First-principles data

Ba2MnHgS4 [P4/mmm] was studied in HSE06, where its total magnetic moment per atom equals 0.61 μ_B/atom. Within r2SCAN, Sr3InCrO6 [R-3c] is found to have a total magnetic moment per atom of 0.00 μ_B/atom. Tl2KVF6 [Fm-3m] was studied in PBEsol, where its total magnetic moment per atom equals 0.20 μ_B/atom. Within PBEsol, MnAu2 [I4/mmm] (+2.4% biaxial strain in the (001) plane, other dimensions held) is found to have a total magnetic moment per atom of 1.35 μ_B/atom. When unstrained MnAu2 (tetragonal, I4/mmm) is measured, the saturation moment per atom is 1.13 μB (in a saturating field, field-induced ferromagnetic state, fields up to 300 kOe, pulsed-field magnetization). MnCoPd [P3m1] was studied in r2SCAN, where its total magnetic moment per atom equals 2.07 μ_B/atom. Within PBE, Mn2CO [P-6m2] is found to have a total magnetic moment per atom of 1.51 μ_B/atom. MnPdAs [P-62m] was studied in RPBE, where its total magnetic moment per atom equals 1.29 μ_B/atom. RhCo [P-6m2] ((11-20) biaxial strain, ε = +0.5%) was studied in PBEsol, where its total magnetic moment per atom equals 1.20 μ_B/atom.